First-principles data

orthorhombic Cu₃Al (space group Pmm2) / PBEsol (remark: doubtful) / Fermi velocity averaged over the Fermi surface 9.261 10⁵ m/s